Computed values

compound; system; functional; remark; infrared intensity (per cell, field normal to the surface) [km/mol]
α-cristobalite SiO2(101) with a single-silanol density of 4.9 nm⁻²; "band of the Si-O stretch of O bonded to Hf and Si (mixed with the antisymmetric Hf-O stretch of O bonded to Hf and Si; the lower in wavenumber of 2 such; one mode per cell) at the reacting site after the step Hf-O-H* + SiCl4 → Hf-O-SiCl3* + HCl (earlier: HfCl4 binds at O-H and loses Cl as HCl, then H2O replaces the grafted group's Cl with OH, releasing HCl (three times)), lateral cell size 1.6 nm²"; rev-vdW-DF2; "not checked against measurements; the product may have lower forms"; 250